First-principles data

A 2D sheet of CuNiO4 (under an in-plane biaxial strain of +1%) was studied in r²SCAN, where its calculated VBM–CBM gap equals 0.00 eV.
Experimentally, unstrained InP (F-43m) has a band gap of 1.35 eV (300 K). Within r2SCAN+SOC, cubic InP in F-43m, no. 216 (+2% (001) biaxial strain, out-of-plane dimension fixed) is found to have a calculated lowest direct bandgap of 0.572 eV.
Within GGA-PBE, AgIn in P4/mmm (-1% biaxial strain in the (100) plane) is found to have a near-Fermi-level density of states (DOS, window half-width ≈ 0.2 eV) of 0.332 states/eV per atom, an average band velocity magnitude at EF of 12.03 10⁵ m/s, an E_strain of 0.270 meV per atom and an average in-plane stress (σxx + σyy)/2 (tensile > 0) of -0.231 GPa.
VMn3O8 in R-3m (+0.75% uniaxial strain along [11-20]) was studied in PBE+D3(BJ), where its mean transverse normal strain equals -0.168 %.